First-principles data

I41/amd Sn(101) on Pnnm PtGe2(110), fit 3 by r²SCAN+rVV10 => work of separation per unit area 1.16 J/m2, d_min (film–substrate) 2.67 Å, work function of Sn minus that of PtGe2 -0.372 eV
P41212 SiO2(101) on P63/mmc WSe2(0001) by r²SCAN+rVV10 => work of separation per unit area 0.344 J/m2, d_min (film–substrate) 2.66 Å, interfacial dipole energy 2.05 eV
Pm-3m VIr3(111) on P63/mmc Ru(0001) by r²SCAN+rVV10 => work of separation per unit area 6.25 J/m2, d_min (film–substrate) 2.64 Å, work function of VIr3 minus that of Ru 0.332 eV
film of TiSi (210) (Pnma) on ScSi (001) (Cmcm) by r²SCAN+rVV10 => work of separation per unit area 2.15 J/m2, d_min (film–substrate) 2.29 Å, work function of TiSi minus that of ScSi 0.727 eV